Calculated properties

When K2NiF4-type Ca2SiO4 [I4/mmm] (+1% biaxial strain in the (110) plane) is calculated with HSE06@PBE, the calculated lowest direct band-gap energy E_dir is 7.154 eV. When portlandite CaH2O2 is calculated with DFT-HSE06, the calculated lowest direct band-gap energy E_dir is 6.011 eV. We ran DFT-PBE on CuAu-type In0.5Ga0.5P and found that its calculated lowest direct band-gap energy E_dir is 0.757 eV. In experiments on In0.5Ga0.5P (alloy, F-43m), the band gap is 1.9 eV (298 K, direct, random alloy (disordered Ga/In)). When ordered Ge0.75Si0.25O2 [C2] (+2% biaxial strain in the (001) plane) is calculated with DFT-PBEsol, the calculated lowest direct band-gap energy E_dir is 3.750 eV. When hexagonal diamond Si [P6_3/mmc] (-0.5% biaxial strain in the (10-10) plane) is calculated with HSE06@PBE, the calculated lowest direct band-gap energy E_dir is 1.577 eV. Measurements on unstrained Si (phase not stated) find a smallest direct gap of 3.4 eV (4 K). When ordered Sn0.5Si0.5O2 [P2] (-0.75% uniaxial strain along [010]) is calculated with DFT-PBEsol, the calculated lowest direct band-gap energy E_dir is 2.676 eV. When Al3AsSb2 [P3m1] is calculated with DFT-PBE, the calculated lowest direct band-gap energy E_dir is 0.342 eV. We ran DFT-PBEsol on K2AgLuCl6 [Fm-3m] and found that its calculated lowest direct band-gap energy E_dir is 3.710 eV.